First-principles data

compound, case, functional, remark, "infrared intensity (per cell, field normal to the surface) [km/mol]"
clean Si(001)-2×1, "band of the Sb-H stretch of SbH2 bonded to Si (the lower in wavenumber of 2 such; one mode per cell) at the reacting site after the step SbH3(g) → SbH2* + H* (at the two atoms of one dimer (bare Si and bare Si)), 2.4 nm² cell", r2SCAN+rVV10, "not checked against measurements; this method's intensities are noisy on Si and Ge, and weak ones by twofold or more; the product may have lower forms", 1.1